DFT results

## MgZnCdO₃ (space group Cm, No. 8)
PBE results
remark: doubtful: it includes the strain energy of another functional's geometry
mixing enthalpy with respect to Cm MgZn₂O₃ and Cm MgCd₂O₃: 6.527 meV atom⁻¹